- Zn guest atoms at the symmetric (10-11)[1-210] tilt boundary of hcp Ru, solute coverage 1.52 atoms/nm²: RPBE (remark: the same calculation in r2SCAN missed its lab check) solute segregation energy from its most stable site in bulk Ru to the most favourable segregation site (negative for exothermic segregation) -0.47 eV